Simulation summary

crystal & method & volume [Å³ per atom] \\
\hline
infinite-layer SrCuO$_{2}$ & DFT (PBEsol) & 13.0 \\